Simulation summary

[LC-ωPBE-D3(BJ)/SMD//B3LYP-D4 with no outer waters] the aqueous equilibrium [Ag(NH3)(H2O)3]⁺ + NH3 ⇌ [Ag(NH3)2]⁺ + 3 H2O (remark: the same calculation in ωB97M-V/SMD missed its lab check; the method's mean absolute error on like measurements is 8.8 log units): log10 K_assoc at T = 25 °C = 11.2
[r2SCAN-D4//ωB97X-D3(BJ)] gas-phase ion-pair formation e⁻ + Ta(NtBu)(NH2) → Ta(NH2)⁻ + NtBu⁺ (rearranged) + e⁻ (remark: not checked against measurements): 0 K thermochemical threshold energy = 11.44 eV
[ωB97M-V//ωB97X-D3(BJ)] gas-phase dissociative ionization e⁻ + Ti(OtBu) → Ti + OtBu⁺ (rearranged) + 2 e⁻ (remark: not checked against measurements; a ground state's spin is unsure): 0 K thermochemical threshold energy = 9.81 eV
[DD-PBE0 on HSE06 geometries] α-quartz SiO2 [P3221], C on O's site next to C on O's site, charge +1, spin 1/2, about C1 symmetry, nucleus: Si with 2 O at 1.57 Å and 2 C at 1.82 to 1.87 Å, 1.87 Å from the atom with the most spin (remark: this charge is never the stable one; the isotropic part lacks core polarization): isotropic hyperfine interaction with the ²⁹Si nucleus = 23.6 MHz, axial component b of the ²⁹Si hyperfine tensor (A∥ = a + 2b) = -36.3 MHz
[r2SCAN with HSE06 band edges] ordered In0.125Al0.875N [Cm], Ta_i, alloy with ordered site occupancies (remark: a lower state may be missing; an unsure finite-size correction): zero-phonon line for hole capture in charge state +2 = 2.62 eV, relaxation energy for hole capture in charge state +2 = 0.60 eV, mean energy of the phonons coupled to hole capture by a centre of charge +2 = 82 meV, lower-bound Huang-Rhys factor for capture of a hole by the defect with charge +2 = 7.4, classical hole capture barrier (q = +2) = 1.67 eV, photoluminescence linewidth at room temperature for recombination of a valence-band hole with the defect in charge state +2 = 0.55 eV
[LDA on rescaled PBEsol geometries] WSi2, (4 3 -3) surface, C11b structure, unreconstructed, vicinal to (110) (remark: not checked against measurements): surface energy γ = 2.8 J/m^2
[HSE] V2IrB2 [Pnnm], crystal structure from r2SCAN, cell edges c, a, b in order of increasing length: ρ₀λ product along a (constant mean free path approximation) = 19.1 ×10⁻¹⁶ Ω m², ρ₀λ product along b (constant mean free path approximation) = 14.9 ×10⁻¹⁶ Ω m², c-axis ρ₀λ figure of merit in the constant-mean-free-path approximation = 10.7 ×10⁻¹⁶ Ω m², ρ0λ from the directionally averaged conductivity in the constant-mean-free-path approximation = 14.1 ×10⁻¹⁶ Ω m²
[GGA-PBEsol] Pt [Fm-3m], in shear on (110) along [001], other stresses relaxed (remark: the same calculation in r2SCAN missed its lab check; sensitive to the electronic smearing; in r2SCAN an instability sets in before the peak): ideal shear strength τ_max (first peak of true stress vs. strain) = 7.99 GPa
[ωB97M-V//ωB97X-D3(BJ)] gas-phase ion-pair formation e⁻ + GeMeF3 → GeMeF2⁺ + F⁻ + e⁻ (remark: not checked against measurements): 0 K thermochemical threshold energy = 10.39 eV
[LDA on r2SCAN+rVV10 geometries] C replacing N at the 180° (21-30) DW in wurtzite-phase AlN, kinked IDB* (one kink per 2½ cells) advancing by kink motion, +2% biaxial strain in the plane normal to the polar axis, defect charge -1, wall area per defect 82 Å² (remark: not checked against measurements; uncorrected for its images' field, which can attract the wall): E_bind (defect–wall, positive when attractive) = 0.013 eV, magnitude of ΔE between the domains on either side of the wall = 0.000 eV
[r2SCAN+rVV10] anatase-structured TiO2–HfO2 ordered as a (100) superlattice, 1 and 1 cation planes in turn, stress-free, space group P21/m, the ideal anatase cell's axes (remark: this method missed its lab check): a-axis soft-mode frequency = 155 1/cm, wavenumber of the soft transverse optical phonon polarised along b = 47 1/cm, soft-mode wavenumber along c = 300 1/cm, relative weight of the soft mode in the phonon part of the permittivity (E ∥ a) = 0.12, soft-mode fraction of the ionic dielectric constant along b = 0.26, fraction of the c-axis ionic permittivity due to the soft mode = 0.11
[r2SCAN with semicore states] low-density a-InGaZnO4 (ρ = 4.75 g/cm³), O atom (bonded to 1 In, 1 Ga and 1 Zn at 1.88 to 2.09 Å), sample 1, generated by quenching, no defect introduced (remark: such values missed their lab check; a learned potential made the glass): NQCC C_Q for ¹⁷O = 4.58 MHz
[transition-state theory on rev-vdW-DF2//r2SCAN+rVV10] a-Si3N4 slab carrying 4.3 F and 4.3 NH per nm² of surface, etch step (*N)3SiF + HF(g) → (*N)2SiF2 + *NH (HF breaking the Si-N back bond), central Si with r(Si–F) = 1.58 Å and r(Si–N) = 1.73, 1.77, 1.80 Å before reaction, scissile bond 1.80 Å, A_cell = 1.16 nm² (remark: r2SCAN+rVV10 missed its lab check on barriers; its edge-sharing tetrahedra may be unusually reactive; one patch of a glass that a learned potential made; one site of one small amorphous model; the surface is metastable, as it has a lower form): log10 of the rate of passage through the TS in s⁻¹ per free site from the gas-phase reactant at 1 Torr and 25 °C = -5.7, log10 of the rate of passage through the TS in s⁻¹ per free site from the gas-phase reactant at 1 Torr and 250 °C = -2.3, log10 of the rate of passage through the TS in s⁻¹ per free site from the gas-phase reactant at 1 Torr and 600 °C = -0.4, log₁₀ of the surface reaction rate constant k (s⁻¹) from the adsorbed state at 25 °C = -3.5, log₁₀ of the surface reaction rate constant k (s⁻¹) from the adsorbed state at 250 °C = 3.1, log₁₀ of the surface reaction rate constant k (s⁻¹) from the adsorbed state at 600 °C = 6.5
[ωB97X-D3(BJ)] gaseous NHCl2⁻, doublet, in loosely held pieces, anion of: dichloroamine: charge on the N atom from Hirshfeld population analysis (HPA) = -0.22 e, charge on the H atom from Hirshfeld population analysis (HPA) = 0.07 e, algebraically smallest Hirshfeld charge of an individual chlorine atom = -0.79 e, highest net charge on an individual chlorine atom from Hirshfeld population analysis = -0.06 e, Hirshfeld atomic spin population of nitrogen = 0.78, Hirshfeld atomic spin population of hydrogen = 0.03
[ωB97M(2)//PBE0-D3(BJ)] gas-phase reaction MoOBr3 → MoOBr2 + Br (remark: not checked against measurements): ΔH_rxn at 298 K = 271.5 kJ mol⁻¹
[r2SCAN+rVV10] 3-atom Au nucleus on a Ru(0001) substrate, lowest-energy flat-lying configuration (remark: the program warned about an electronic state): shortest Au-Au bond length in the cluster = 2.74 Å, shortest adsorbate–Ru(surface) distance = 2.68 Å, cluster charge by Bader (QTAIM) partitioning = -0.71 e, μ_spin(cluster), Hirshfeld = 0.0 Bohr magnetons, cluster–support adhesion energy, E_adh (gas-phase cluster fixed in the adsorbed geometry as reference, positive for binding) = 8.07 eV